Simulation summary

| Formula | Space group | Method | Remark | Highest optical phonon frequency at Γ [cm-1] |
|---|---|---|---|---|
| Al₂Y₂Sc₃N₇ | R-3m | HSE06 | without LO-TO splitting | 723 |